DFT results

formula; symmetry; functional; result
WPt6In; P4/mmm; DFT-r2SCAN; "electron occupation of the 5p subshell per indium atom 2.2; centroid of the occupied In 5p PDOS (E_F = 0) -5.06 eV"
CaMg14VO16; Pmmm; r2SCAN+U; "average Bader charge of Ca 1.47 e; average Bader charge of Mg 1.74 e; average Bader charge of V 1.45 e; average Bader charge of O -1.71 e"
BiMgCrO5; P21/c; r2SCAN+U; "conduction-band density-of-states effective mass 8.4 mₑ; N_c at 300 K 6.1e+20 cm⁻³; energy separation to the next conduction band of the same spin 0.00 eV; E_CBM(opposite spin) − E_CBM 0.99 eV; m_h 2.7 mₑ; effective hole mass for density of states calculations 1.7 mₑ"
PrGdCu2O2Se2; P4mm; r2SCAN shifted to the HSE06 gap; "RI (long-wavelength limit) 2.61; electronic part of the relative permittivity (ε_el) 6.79; RI at 589 nm 2.80; long-wavelength birefringence 0.098; optical birefringence at 589 nm 0.149; photon energy at which the direct absorption coefficient reaches 1 μm⁻¹ 2.51 eV"
CeAgI6; P-1; DFT-HSE06; theoretical minimum direct band gap 0.52 eV
Co2GaGe; P4/mmm; DFT-r2SCAN; "Co 3d contribution to N(E_F) in states per eV per Co atom 0.38; Ga 4s contribution to N(E_F) in states per eV per Ga atom 0.034; Ga 4p contribution to N(E_F) in states per eV per Ga atom 0.14; Ge 4s contribution to N(E_F) in states per eV per Ge atom 0.058; Ge 4p contribution to N(E_F) in states per eV per Ge atom 0.13"
TaFe4Pd; F-43m; DFT-r2SCAN; total DOS at the Fermi energy calculated with SOC 0.36 per eV per atom
NbWMo2; Immm; DFT-r2SCAN; "shear modulus G 116 GPa; Young's modulus (Y) 302 GPa; transverse contraction ratio 0.31; crystal density 12 g/cc; B 258 GPa; universal anisotropic index 0.28"
NiBi4; P4/nbm; r2SCAN+rVV10; "optical absorption per unit volume of a small spherical particle in water between 400 and 700 nm 10 μm²/μm³; optical absorption per unit volume of a small spherical particle in water between 700 and 1350 nm 3.0 μm²/μm³"
Cu2InGa2; P63/mmc; DFT-r2SCAN; "minimum Cu–Ga interatomic distance 2.48 angstrom; minimum Cu–In interatomic distance 2.66 angstrom"
Cs2AgVBr6; Fm-3m; r2SCAN+U+rVV10; "modulus of the bromine nuclear quadrupole coupling e²Qq/h 199 MHz; highest nuclear quadrupole resonance frequency of bromine 99.9 MHz"
Y6Sb2Te3Se; C2/m; r2SCAN+rVV10; "ε_2^inter(3 eV) 6.7; ε_2^inter(5 eV) 9.4"
PmSmY2N4; P2/m; DFT-r2SCAN; energy separation ΔE to the next valence band 0.00 eV
Sr3SbO6; R-3; DFT-r2SCAN; net magnetic moment μ 0.10 μB per atom
NbPt6In; P4/mmm; DFT-r2SCAN; g(E_F) 0.15 per eV per atom
Cs3Bi(PO4)2; P-3m1; r2SCAN shifted to the HSE06 gap; "photon energy at which the direct absorption coefficient reaches 1 μm⁻¹ 5.91 eV; theoretical offset of the absorption onset above the band gap 0.80 eV; photon energy at which the direct absorption coefficient reaches 10 μm⁻¹ 6.13 eV; α_direct at λ = 589 nm 0.00 per μm; maximum theoretical PV efficiency for a 0.5-micrometer-thick absorber (direct absorption only) 0.0 %"
Au5Zn5Al2; R-3m; DFT-r2SCAN; g(E_F) 0.23 per eV per atom
C5H6N6S4; P-1; r2SCAN+rVV10; theoretical minimum direct band gap 2.70 eV
KPtTeO6; P312; DFT-r2SCAN; "Pt spin moment magnitude (with SOC) 0.28 μB; total spin magnetic moment with spin-orbit coupling 0.92 μB per formula unit"
CoSbF5; C2/c; r2SCAN+U; "electron occupation of the 2p subshell per fluorine atom 5.7; DOS-weighted average of E − E_VBM over occupied F 2p states -4.12 eV"
Ru2MnSn; Fm-3m; DFT-r2SCAN; "electron occupation of the 5p subshell per tin atom 2.7; centroid of the occupied Sn 5p PDOS (E_F = 0) -4.09 eV"
C15 CaNi2; Fd-3m; DFT-r2SCAN; Ni magnetic moment 0.25 μB
YHg3; P63/mmc; DFT-r2SCAN; total DOS at the Fermi energy calculated with SOC 0.51 per eV per atom
NiCo2RhO6; R3; r2SCAN+U; g(E_F) 0.32 per eV per atom